* 3C-SiC (F-43m), vanadium-on-silicon substitution, 3C polytype, charge 0, spin 1/2, about D2d symmetry, nucleus: Si with 4 C at 1.87 to 1.89 Å, 3.1 Å from the atom with the most spin, mean of 8 alike: hybrid DFT (HSE06) (remark: the isotropic part lacks core polarization) smallest-magnitude principal value of the ²⁹Si hyperfine tensor -22.5 MHz, middle principal silicon-29 HFC value by magnitude -22.9 MHz, ²⁹Si principal hyperfine coupling constant of largest magnitude -27.3 MHz
* reaction Ru(C6H6)* → Ru(cyclo[CCHCHCHCHCH])* + H* on Ru/Si-terminated CsCl-type RuSi(110) precovered with 14.4 Si per nm², A = 0.97 nm²: r2SCAN+rVV10//rev-vdW-DF2 (remark: the same calculation in rev-vdW-DF2 missed its lab check on clean surfaces' barriers; the surface itself rearranges; the barrier may be too low, as DFT didn't follow the whole path; it binds differently on the clean surface) transition-state destabilisation relative to the clean surface, both energies referenced to the gas (positive = less stable) -0.49 eV
* amorphous oxide of Ga and Zn in the atomic ratio 1:1, 13 non-hydroxyl O atoms (those within 4 Å of the defect) at interstitial H (charge +1; as a hydroxyl; nearest metals Ga at 2.3 Å, Zn at 2.4 Å, Zn at 2.5 Å, Ga at 2.7 Å and Ga at 2.8 Å): DFT (r2SCAN) (remark: not checked against measurements; a learned potential made the glass; without the cell's charged background, about 0.2 eV higher per unit of positive charge) mean initial-state chemical shift in O 1s binding energy with respect to the same sites in the defect-free host 0.19 eV
* amorphous oxide of In and Ga in the atomic ratio 2:1, Ga atom (with a share of the trapped electrons; neighbours O at 1.87, 1.95 and 1.97 Å; nearest metal In at 2.65 Å; 1.81 Å from the defect) at an O vacancy holding one H (charge -1; as H on metal; the missing O was bonded to 2 In and 1 Ga; nearest metals In at 1.6 Å, Ga at 1.8 Å, In at 2.2 Å, In at 3.5 Å and In at 3.5 Å): DFT (r2SCAN) (remark: a learned potential made the glass; it may ionize in a larger cell; metals trap two of the electrons, and in HSE06 such forms are almost never as stable as charge +1) gain ΔN$_{s}$ in sphere-integrated s-state occupation, referenced to the same atom in the defect-free system 0.11
* 3-atom Au cluster on the bare NiAl(110) surface, lowest-energy 2D structure, lying flat: r2SCAN+rVV10 shortest Au-Au bond length in the cluster 2.86 Å, minimum distance to surface Al atoms 2.53 Å, cluster charge by Bader (QTAIM) partitioning -2.00 e, Σm_Hirshfeld over the cluster atoms (spin only) 0.0 μB, metal–support adhesion energy of the whole cluster, with the free cluster held in its adsorbed shape (positive if bound) 7.77 eV
* the aqueous cleavage of the Si-H bond of Si(SiH3)(SnH3)(OH)-H (a cluster model of SiGeSn) by F⁻, 3 further explicit waters, etchant at 1 mol/L, associative path: ωB97M-V/C-PCM//B3LYP-D4 (remark: this method missed its lab check; no saddle was found, so a constrained structure stands in for it) G(TS1) − G(separated reactants) for Si–F formation at 25 °C 31.6 kJ/mol
* the aqueous cleavage of the Si-N bond of Si(NHSiH3)(OH)2-NHSiH3 (a cluster model of silicon nitride) by H2PO4⁻, 3 further explicit waters, etchant at 1 mol/L, an alternative to the lowest path found, associative path: r2SCAN-D4/SMD//B3LYP-D4 (remark: this method missed its lab check; ωB97M-V's Si-N barriers are far below those from measured etch rates) overall free-energy barrier ΔG‡ (25 °C, largest climb from the reactants or any earlier minimum) 51.4 kJ/mol
* amorphous In-Ga-Zn-O (In:Ga:Zn = 5:1:3), Ga atom (bonded to 4 O; 3.88 Å from the defect) at an O vacancy (charge 0; the missing O was bonded to 2 In, 1 Ga and 1 Zn; nearest metals In at 1.7 Å, In at 1.9 Å, Zn at 2.6 Å, Ga at 3.2 Å and Ga at 3.3 Å): LAK on r2SCAN geometries (remark: such values missed their lab check; a learned potential made the glass) gallium-71 quadrupolar coupling C_Q -11.1 MHz
* thermal ALD of Mo5Si3 on Si-terminated Mo5Si3(110) from MoCl5, then SiH4, then H2, doses: 10 Pa for 2 s then 100 Pa for 10 s then 100 Pa for 10 s, with 5 s purges: a mean-field microkinetic model on optB88-vdW//rev-vdW-DF2 (worse than guessing on published processes) (remark: this model missed its lab check; some by-products' volatility is assumed; no growth of Mo5Si3; that may be false, as this functional puts deposition too far uphill; the amount may depend on the film's assumed reach) net Mo gain per ALD cycle at a substrate temperature of 200 °C 0.00 atoms/nm², net Si gain per ALD cycle at a substrate temperature of 200 °C 0.00 atoms/nm², net Mo gain per ALD cycle at a substrate temperature of 300 °C 0.00 atoms/nm², net Si gain per ALD cycle at a substrate temperature of 300 °C 0.00 atoms/nm², net Mo gain per ALD cycle at a substrate temperature of 400 °C 0.00 atoms/nm², net Si gain per ALD cycle at a substrate temperature of 400 °C 0.00 atoms/nm²
* zinc-blende CdTe (F-43m), Ta$_{\mathrm{Cd}}$ defect, N↑ − N↓ equivalent to 0 μB at q = +3 and 1 μB at q = +2: DD-r2SCAN mass-weighted displacement ΔQ between charge states +3 and +2 3.68 amu^½ Å, largest single-atom relaxation between charge states +3 and +2 0.09 Å
* beta-Ga2O3 (C2/m), interstitial Ni, charge +2, 2 unpaired electrons, no free-carrier scattering, averaged over directions: HSE06 (partly with r2SCAN force constants) + T-matrix and Boltzmann transport (remark: the same calculation in r2SCAN missed its lab check on dopants that give free carriers; the defect's scattering is probably a little low; leaves out scattering by the defect's spin or reorientation) k$_{L}$ (300 K, defect conc. 1e17 cm⁻³) 16.2 W m-1 K-1, lattice component of the thermal conductivity at 300 K with 1 × 10¹⁸ defects per cm³ 16.2 W m-1 K-1, lattice thermal conductivity at 300 K for a defect concentration of 1 × 10¹⁹ cm⁻³ 15.6 W m-1 K-1, κ$_{latt}$(300 K) at a defect concentration of 1×10²⁰ cm⁻³ 12.4 W m-1 K-1, 300 K lattice thermal conductivity at a defect density of 1E21 cm-3 6.69 W m-1 K-1
* Hf_Si point defect near the HfO$_{2}$/Si(001) interface, 1.3 Å into the Si from interface 2, the lower (001) face of Si against HfO2, at a site bonded to 4 Si, Fermi level at the VBM of Si, against hcp Hf and Si: hybrid DFT (HSE06) (remark: one site in one model; includes a wider rearrangement of the stack; not converged with the cell's size; its depth differs with its charge; a hybrid's energy for a metal is a doubtful reference; not checked against measurements) E$_{form}$(q = +2) 0.83 eV
* amorphous In-Zn oxide (In:Zn = 1:2), O atom (bonded to 2 In and 2 Zn; 2.43 Å from the defect) at an O vacancy (charge +2; the missing O was bonded to 3 In and 1 Zn; nearest metals In at 2.2 Å, Zn at 2.2 Å, In at 2.5 Å, In at 2.5 Å and Zn at 3.2 Å): HSE06 on r2SCAN geometries (remark: such values missed their lab check; a learned potential made the glass; includes a lasting rearrangement of the glass; the sign means little, as η is near 1) ¹⁷O quadrupole coupling constant (C_Q) 2.46 MHz
* gas-phase proton-transfer reaction IrCl3 + H2O2 → Ir(OOH)Cl2 + HCl: PBE0-D3(BJ)//ωB97X-D3(BJ) (remark: the same calculation in ωB97M-V missed its lab check on transition metals' reaction enthalpies; a ground state's spin is unsure; strong spin-orbit coupling is left out) molar reaction enthalpy Δ$_{r}$H at T = 298 K 13.1 kJ/mol
* wet-etch step in which aqueous HF$_{2}$⁻ breaks the Ge-O bond of the GeO$_{2}$ cluster model Ge(OGeH$_{3}$)(OH)$_{2}$-OGeH$_{3}$, 3 added explicit waters, c(etchant) = 1 mol/L, along the associative path: ωB97M-V/C-PCM//B3LYP-D4 (remark: this method missed its lab check) overall free-energy barrier ΔG‡ (25 °C, largest climb from the reactants or any earlier minimum) 27.9 kJ/mol, log10 of the reaction rate per bond in 1/s from the Eyring equation at 25 °C with 1 M etchant 7.9
* a Ge vacancy near the interface of Al2O3 on Ge(001), 0.6 Å into the Ge from interface 1, the upper (001) face of Ge against Al2O3, at a site bonded to 2 Ge + 2 O, Fermi level at the VBM of Ge, against Ge: HISS (remark: one site in one model; includes a wider rearrangement of the stack; the carrier is trapped on other atoms nearby; its rebonding leaves an atom further out short of a bond; not converged with the cell's size; not checked against measurements) E$_{form}$(q = -1) 2.33 eV